Computed values

We ran PBE0-D3(BJ)/SMD//B3LYP-D4 on the aqueous cleavage of the Si-N bond of Si(NH2)3-NHSiF3 (a cluster model of silicon nitride) by HF with H3O⁺ (3 further explicit waters, etchant at 1 mol/L, its parts already together, associative path) (remark: this method missed its lab check; the change with temperature is unreliable; probably overstates the barrier, as another protonated group would leave first; ωB97M-V's Si-N barriers are far below those from measured etch rates) and found that its log10 of the per-bond transition state theory rate in s⁻¹ at 80 °C with 1 M preformed etchant complex is 0.9.